Computed values

According to r2SCAN+rVV10, the reaction O-[C3H9Si]* + AlMe3 → O-AlMe2* + [C3H9Si]Me (AlMe3 = trimethylaluminium) at a full inhibitor layer of (dimethylamino)trimethylsilane (bound by SiMe3(NMe2) + H* → SiC3H9* + C2H7N; 2.8 per nm²), less one molecule per cell, on OH-terminated amorphous SiO₂ (4.1 OH nm⁻²) (cell footprint 1.45 nm²) (remark: one patch of a glass that a learned potential made; the slab has a lower form) has a Bader charge on the reacting O atom in the transition state of -1.71 e, a Bader charge on the reacting Si atom in the transition state of 2.86 e, a Bader charge on the reacting Al atom in the transition state of 2.44 e and a Bader charge on the reacting C atom in the transition state of -0.73 e.